Calculated properties

| Formula | Symmetry | Functional | Result |
|---|---|---|---|
| Th2(CN2)N2 | C2/m | r2SCAN+rVV10 | mass density 6.54 g/cm3; cohesive energy of the solid 7.06 eV per atom |
| IrSi3As3 | R3c | DFT (r2SCAN) | magnetization M 0.00 Bohr magnetons per atom |
| U3Ir4Ge4 | Immm | DFT (r2SCAN) | largest atom-resolved magnetic moment 2.21 μ_B; J_s 0.00 T; abs((N_↑ − N_↓)/(N_↑ + N_↓)) at E_F 0.0 %; energy change from FM to the most stable non-FM ordering -31 meV per magnetic atom |
| NpRh2Si2 | I4/mmm | DFT (r2SCAN) | min. plasma freq. over all directions 2.94 eV; ħω_p (largest principal component) 3.85 eV; root mean square Fermi velocity 3.35 10⁵ m/s; ρ_0λ 17.0 10⁻¹⁶ Ω m²; ρλ along the best axis 13.5 10⁻¹⁶ Ω m²; (ρλ)_max (worst axis) 19.5 10⁻¹⁶ Ω m² |